bare Mo(110) vs. amorphous Si3N4, NH2 and NH densities 4.3 and 4.3 nm⁻², initial uptake of MoCl5 after the inhibitor pyridine (100 Pa; a layer with a one-molecule gap in each cell wherever it stays), precursor partial pressure 10 Pa | transition-state theory on r²SCAN+rVV10 (no better than guessing on published processes) (remark: this method missed its lab check on sticking probabilities; first steps on ideal surfaces, not a film's selectivity; one patch of a glass that a learned potential made; the slab has a lower form; this approach missed its lab check on selectivity; uptake on Mo(110) may be too high; uptake on Si3N4 may be too high) | log10 uptake rate on Mo(110) minus log10 uptake rate on Si3N4 at 250 °C: 0.0 | log10 uptake rate on Mo(110) minus log10 uptake rate on Si3N4 at 400 °C: 0.1 | log10 uptake rate on Mo(110) minus log10 uptake rate on Si3N4 at 550 °C: 0.5